Calculated properties

3R-silver indium oxide was studied in r²SCAN+rVV10, where its ΔH$_f$ equals -1.27 eV atom⁻¹.
Within a calculation of effective masses (r²SCAN on HSE06's structure, without spin-orbit coupling), monoclinic bismuth scandate is found to have a minimum eigenvalue of the hole effective-mass tensor of 2.36 m_e, a maximum eigenvalue of the hole effective-mass tensor of 3.67 m_e, a separation ΔE between the top valence band and the next lower band at the hole band edge of 0.16 eV, a minimum interband spacing to the next-higher band over near-edge electron states of 0.66 eV, a minimum splitting between the top two valence bands near the VBM of 0.03 eV and an energy of the lowest opposite-spin conduction state above the conduction band minimum of 0.00 eV.
Sc$_2$PtAu [P4/mmm] (wavelength: 633, thickness: 10) was studied in PBEsol, from the optical spectrum, where its free-carrier plasma frequency ω$_p$ equals 6.37 eV.
thorium monochloride (ThCl) [R-3m] was studied in DFT-r2SCAN, where its calculated density equals 6.81 g cm⁻³, its signed distance to the hull of all other phases (positive above) equals 180 meV per atom, its cohesion energy equals 5.01 eV atom⁻¹ and its DOS(E$_F$) equals 0.29 per eV per atom.
Within r²SCAN, of the electrons alone, at long wavelengths, Bi2AlNa3 [Ibam] is found to have a n$_{max}$ − n$_{min}$ of 0.550 and an index of refraction of 3.260.
tetraarsenic tetraselenide (As$_4$Se$_4$) [P2$_1$/c] was studied in r²SCAN+rVV10, where its magnetic moment per atom equals 0.00 μB/atom.
Within r²SCAN+rVV10, Rb3AuPb4 [P-4m2] is found to have a ΔH$_f$ of -0.29 eV atom⁻¹.
Ru$_2$TaSn [I4/mmm] was studied in DFT-r2SCAN (remark: the magnetic order is undecided), where its magnetic moment per atom equals 0.00 μB/atom.
Within DFT-r2SCAN, NaMo$_6$S$_8$ [R-3] (ISPIN = 1) is found to have a calculated density of 5.10 g cm⁻³, a cohesion energy of 4.79 eV atom⁻¹ and a DOS(E$_F$) of 0.555 per eV per atom.
SnF2 [P4/nmm] was studied in DFT-HSE06, where its calculated E$_g$ equals 3.61 eV.
Sc7IrCl12 [R-3] was studied in r²SCAN+rVV10, where its ΔH$_f$ equals -2.17 eV atom⁻¹.
CaSn(BO$_3$)$_2$ [R-3] was studied in DFT-HSE06, where its calculated E$_g$ equals 5.96 eV.